* the reaction CH3CH2CH* → CH3CH2C* + H* on Si/Ti-terminated Ti5Si3(0001): rev-vdW-DF2 (remark: this method missed its lab check; the program warned about an electronic state) transition-state energy relative to the adsorbed reactant 0.47 eV
* the gas-phase dissociation Co(MeCp)(C4H6) → Co(MeCp) + 1,3-C4H6, ligand: butadiene: ωB97M-V//ωB97X-D3(BJ) (remark: not checked against measurements) bond dissociation energy at 0 K 2.29 eV
* clean Ir(111) surface, N atom (bonded to 2 C and Hf; one of 2 alike) of intact adsorbed Hf(NEtMe)4, adsorption density 0.63 nm⁻²: PBEsol ΔSCF on r2SCAN+rVV10 geometries (remark: not checked against measurements) core-level N 1s binding-energy shift (relative to N bonded to 2 C and Hf in gaseous Hf(NEtMe)4, after adding the adsorbate-free surface's work function) 0.14 eV
* Cd-doped SiGe (F-43m, 3.7×10²⁰ cm⁻³, 1.56% of Si sites substituted), periodically doped ordered alloy, neutral impurities, r2SCAN cell parameters from before doping, excluding SOC: TASK on r2SCAN geometries (remark: not checked against measurements; its carriers are neither clearly free nor bound; the valence band edge is ill-defined) calculated majority-spin in-gap impurity band centroid above the valence band edge 0.10 eV, calculated lower edge of the spin-up (majority) impurity band in the bandgap relative to EV 0.01 eV, calculated energy from the top of the valence band to the top of the majority-spin impurity band within the bandgap 0.27 eV, proportion of majority-spin in-gap impurity band states occupied by electrons 48 %, degree of localisation on Cd of the majority-spin impurity band in the gap 11 %, projection of the spin-up (majority) in-gap impurity band onto the atoms adjacent to Cd 27 %
* gallium nitride GaN, Fe at the Ga position paired with Al at the Ga position, total magnetic moment 5 μB for q = 0 and 4 μB for q = -1: DFT-r2SCAN (remark: one charge would lose its carrier to a band; such barriers missed their lab check, and real ones can be far lower) ΔEb for electron capture, q = 0 (classical, from potential energy curves along the configuration coordinate) 0.17 eV, Marcus barrier for electron capture in charge state 0 0.17 eV, classical barrier for hole capture at charge state -1 (configuration-coordinate diagram) 2.13 eV, Marcus hole-capture barrier, q = -1 2.17 eV
* aqueous Si-N bond scission in Si(OH)3-NHSi(NH2)3 (a cluster representing silicon nitride) by HF in the presence of H3O⁺, 3 more waters included explicitly, 1 mol dm⁻³ etchant with its components already associated, proceeds associatively: ωB97M-V/C-PCM//B3LYP-D4 (remark: this method missed its lab check; ωB97M-V's Si-N barriers are far below those from measured etch rates) maximum Gibbs energy rise from the reactants or any minimum to a later transition state at 25 °C 33.7 kJ/mol, log10(k_Eyring/s⁻¹) per bond at 25 °C with 1 mol/L pre-associated etchant 6.9
* non-crystalline In–Ga–Zn oxide with [In]:[Ga]:[Zn] = 1:4:1, Ga atom (bonded to 4 O; 3.89 Å from the defect) at interstitial H (charge -1; as a hydroxyl; nearest metals Zn at 2.4 Å, Ga at 2.4 Å, Ga at 2.4 Å, Ga at 2.5 Å and Ga at 2.7 Å): DFT-r2SCAN (remark: such values missed their lab check; a learned potential made the glass; metals trap two of the electrons, and in HSE06 such forms are almost never as stable as charge +1; includes a lasting rearrangement of the glass) ⁷¹Ga quadrupolar coupling constant C_Q -20.9 MHz, EFG tensor asymmetry 0.64
* β-Si3N4(0001) covered with NH2 (6.0 nm⁻²) and NH (6.0 nm⁻²), band of the antisymmetric N-C stretch of CH3 bonded to N (mixed with the rock of CH3 bonded to N; 2 modes per cell) at the reacting site after the step N-H* + HfCp(NMe2)3 → N-Hf(C5H5)(NMe2)2* + HNMe2, simulation cell of 1.5 nm²: r2SCAN+rVV10 (remark: not checked against measurements; the product may have lower forms) IR intensity per cell with the field normal to the surface 23 km/mol
* short-circuited W(110)/Pca2_1-ZrO2(001)/W(110) heterostructure, 8 cation planes thick, bcc W strained to fit the film, abrupt single-domain model, polarization counted from cubic fluorite, with 1/2 F added for each outermost cation at its top interface: TASK on r2SCAN+rVV10 geometries (remark: not checked against measurements; such voltages were far off in lab checks, mostly with the wrong sign) built-in voltage (ΦBn,top − ΦBn,bottom)/q at D = 0 -0.22 V
* the aqueous cleavage of the In-O bond of [In(OH)3-OSi(OH)3]⁻ (a cluster model of a silicate of In) by HF2⁻, 3 further explicit waters, etchant at 1 mol/L, an alternative to the lowest path found, a path on which the metal first binds the new group: LC-ωPBE-D3(BJ)/SMD//B3LYP-D4 (remark: this method missed its lab check; continuum solvation is poor at so high a charge; the metal has fewer neighbors than in many solids, so may react far more easily than its film; the metal may hold too few waters; ωB97M-V's barriers on metals are below measured ones; forms with a further bridge, which can be much lower, were left out) maximum Gibbs energy rise from the reactants or any minimum to a later transition state at 25 °C 22.4 kJ/mol
* Si diffusion along the Σ3 (112)[1-10] symmetric tilt grain boundary in fcc Al: DFT-r2SCAN (remark: this method missed its lab check) Q along [1-10] (formation + migration) 0.86 eV, Q along [11-1] (formation + migration) 1.14 eV, activation energy difference relative to bulk diffusion, along the easiest direction -0.49 eV, Qgb − Qv + E_seg (minimum over directions, E_seg < 0 for segregation) -0.70 eV
* rutile TiO2 (space group #136), Cr at the Ti position, charge -1, spin 3/2, about D2h symmetry, nucleus: Ti with 6 O at 1.93 to 2.02 Å, 3.54 Å from the atom with the most spin, mean of 4 alike: r2SCAN on HSE06 geometries (remark: not checked against measurements) nuclear quadrupole coupling constant CQ of ⁴⁷Ti -14.9 MHz
* decomposition of Si3H8* to SiH3SiH2* + SiH3* on CH2CHCH2-covered Ni/Si-terminated NiSi(111) at 1.7 CH2CHCH2/nm², A = 1.16 nm²: rev-vdW-DF2 (remark: getting through the layer probably has a higher barrier; the saddle is mainly another motion than the bond's breaking) transition-state Si–Si bond length for the bond being broken 2.38 Å, abs(ν_imag) at the TS, rigid slab 190 cm-1, Bader charge on the adsorbate in the transition state (net) -0.14 e, zero-point energy contribution to the forward activation barrier -0.04 eV
* monoclinic HfO2 (space group #14), O vacancy paired with C at the O position, 4-fold Hf-coordinated O site (mean distance 2.20 Å) and 4-fold Hf-coordinated O site (mean distance 2.20 Å), total magnetic moment 1 μB for q = -1 and 0 μB for q = -2, metastable configuration for q = -1: DFT-r2SCAN (remark: such barriers missed their lab check, and real ones can be far lower) ΔEb for electron capture, q = -1 (classical, from potential energy curves along the configuration coordinate) 0.01 eV, Marcus barrier for electron capture in charge state -1 0.00 eV
* reaction [Hf(OH)6]²⁻ + C2H4O3 ⇌ [Hf(C2H2O3)(OH)4]²⁻ + 2 H2O in aqueous solution, ligand, in any protonation state: glycolate: ωB97M-V/SMD//B3LYP-D4 with no outer waters (remark: not checked against measurements, and ωB97M-V/SMD's mean absolute error on binding constants is 9.3 log units) decimal logarithm of the equilibrium constant K at 25 °C 14.4, standard molar Gibbs energy of reaction at 25 °C -82.1 kJ/mol
* hexagonal molybdenum silicide MoSi2 (space group #180), C40, tension ∥ [2-1-10], all other σij = 0: DFT-PBEsol (remark: the same calculation in r2SCAN missed its lab check; treated as a metal, though r2SCAN gives it a small gap) ideal tensile strength (first maximum of the true stress) 31.3 GPa
* 2H-MoTe2, Be at the Mo position: r2SCAN+rVV10 (remark: the spin is unsure) number of singly occupied orbitals in the -2 charge state 2, μ_Be in the PAW sphere at defect charge state q = -2 0.02 μ_B
* gaseous Ni(C2Me2)(CO)2, name: (2-butyne)dicarbonylnickel: G0W0@ωB97X-D3(BJ)//ωB97X-D3(BJ) (remark: not checked against measurements) ionisation energy of occupied level 7, counted from the highest, degenerate levels grouped 10.3 eV, ionisation energy of occupied level 8, counted from the highest, degenerate levels grouped 14.6 eV, ionisation energy of occupied level 9, counted from the highest, degenerate levels grouped 14.7 eV, ionisation energy of occupied level 10, counted from the highest, degenerate levels grouped 14.8 eV, ionisation energy of occupied level 11, counted from the highest, degenerate levels grouped 14.8 eV, ionisation energy of occupied level 12, counted from the highest, degenerate levels grouped 14.9 eV
* hydroxylated β-Ga2O3(010) surface (5.8 terminal OH nm⁻², 5.8 bridging OH nm⁻²), reaction OH* + phenol → OPh* + H2O (surface group's replacement), surface supercell of 1.37 nm²: r2SCAN+rVV10 Ga–O distance for the bond formed in the reaction, in the product 1.89 Å
* amorphous SiO2 terminated with free OH groups at 1.4 per nm², etch step (*O)SiF3 + HF(g) + NH3(g) → *OH + NH3(g) + SiF4(g) (HF breaking the last Si-O back bond, with NH3 as the proton's relay; once the site has reacted with 2 HF), Si site with initial Si-F bond lengths of 1.56, 1.57 and 1.58 Å and Si-O of 1.59 Å, cleavage of the 1.59 Å bond, 1.45 nm² surface cell: r2SCAN+rVV10 (remark: one patch of a glass that a learned potential made; one site of one small amorphous model; the surface is metastable, as it has a lower form) shift in the out-of-plane dipole per cell relative to the pre-step surface (positive toward vacuum, after reaction and loss of any volatile product) 0.28 e Å
* gaseous YS, name: yttrium monosulfide: G0W0@ωB97X-D3(BJ)//ωB97X-D3(BJ) (remark: not checked against measurements) ionisation energy of occupied level 1, counted from the highest, degenerate levels grouped 6.6 eV, ionisation energy of occupied level 2, counted from the highest, degenerate levels grouped 8.4 eV, ionisation energy of occupied level 3, counted from the highest, degenerate levels grouped 8.7 eV, ionisation energy of occupied level 4, counted from the highest, degenerate levels grouped 18.2 eV, ionisation energy of occupied level 5, counted from the highest, degenerate levels grouped 32.5 eV, ionisation energy of occupied level 6, counted from the highest, degenerate levels grouped 33.1 eV
* rhodium interstitial in amorphous TeO2, charge state q = +1, electron chemical potential at midgap, average over the cells' most stable sites: PBEsol on r2SCAN geometries (remark: not checked against measurements; a learned potential made the glass) solution energy with bulk rhodium as the reference state 0.98 eV, E_sol vs. isolated Rh atom -5.69 eV
* reaction Rh(cod)(Cp)* → Rh(Cp)* + cod* on Rh(211) precovered with 11.2 H per nm², 1.78 nm² cell, cod: 1,5-cyclooctadiene: RPBE//rev-vdW-DF2 (remark: DFT didn't follow the whole path; the clean surface's value is doubtful) ETS(covered) − ETS(clean), both relative to the gas phase 2.22 eV
* As2Se3 glass, reaction As-As + H2 → As-H + H-As of one molecule with one As-As bond, at one 2.54 Å bond picked for a low product, with the attacked As bonded to 2 Se and 1 As, and the leaving As to 2 Se and 1 As at angles of 84° and 114° to the bond, in the product: r2SCAN+rVV10 (remark: a learned potential made the glass) Bader charge on the attacked As atom 0.57 e, partial charge (Bader) on the leaving As 0.58 e, Bader charge on the attacking H atom of the molecule -0.23 e, QTAIM charge of the transferred H atom -0.20 e
* the gas-phase ion-pair formation e⁻ + TiCl3(hmds) → TiCl2(hmds)⁺ (rearranged) + Cl⁻ + e⁻, hmds: bis(trimethylsilyl)amido: r2SCAN-D4//ωB97X-D3(BJ) (remark: not checked against measurements) thermochemical onset at 0 K 6.92 eV
* gaseous LiBr, name: lithium bromide: binary-encounter-Bethe (BEB) theory on Hartree-Fock orbitals with an ωB97M-V threshold (remark: this method missed its lab check) maximum total electron ionization cross section σ_max 7.51 Å²
* amorphous In-Ga-Zn oxide (In:Ga:Zn = 4:2:3), Ga atom (with a share of the trapped electrons; neighbours O at 1.84, 1.90 and 2.02 Å; nearest metal Zn at 2.50 Å; 1.49 Å from the defect) at an O vacancy (charge 0; the missing O was bonded to 1 In, 1 Ga and 2 Zn; nearest metals Ga at 1.5 Å, Zn at 1.7 Å, Zn at 2.1 Å, In at 2.4 Å and Zn at 3.4 Å): LAK ΔSCF on r2SCAN geometries (remark: not checked against measurements; a learned potential made the glass) Ga 2p BE shift vs. mean Ga BE of the defect-free film -0.47 eV
* beryllium interstitial in amorphous Ta50Si20N30, geometry-optimized from the largest cavities, site average: PBEsol on r2SCAN geometries (remark: not checked against measurements; a learned potential made the glass) solution energy with bulk beryllium as the reference state 0.02 eV
* initially unpassivated In0.5Ga0.5As(110) with chlorine adsorbed to an areal density of 11.0 atoms/nm², reaction 1/2 Cl2(g) → Cl(surface), cell area 1.46 nm²: r2SCAN+rVV10 (remark: this method missed its lab check on metals; a rebuilt layer, which a real surface needn't reach; the alloy is an ordered stand-in) cumulative average reaction energy up to this coverage, starting from zero -1.72 eV, interval-averaged reaction energy (coverage from 8.2/nm² to the current coverage) -1.39 eV
* bare (-111) surface of monoclinic ZrO2, Cl atom (in Cl5W; bonded to W; Cl-W 2.31 Å) of reacted WCl6 (split into Cl5W (on O and Zr) and Cl (on Zr)), adsorption density 0.75 nm⁻²: PBEsol ΔSCF on r2SCAN+rVV10 geometries (remark: its lab check passed, but had no case like this; other products may be lower; less sure, as electrons probably drifted into a level that the hole pulls down) binding energy Eb of the chlorine 2p3/2 level with respect to the vacuum level of the surface without adsorbates (calibrated to one measured line) 204.22 eV
* cubic ordered Mg0.75Cd0.25Te (space group #215), B at the Cd position, ordered phase of the alloy: r2SCAN+rVV10 (remark: this charge state isn't settled) nearest-neighbour B–Te distance, charge state 0 2.45 Å, boron displacement from the lattice site in the 0 charge state 0.02 Å
* tetragonal CuAl2 intermetallic (space group #140), cleavage on the (100) plane, C16-type, cleavage dividing a single atomic layer between the two surfaces, both faces Al-terminated: DFT-r2SCAN (remark: not checked against measurements) ideal work of separation to form two surfaces relaxed with (1×1) periodicity 2.92 J/m^2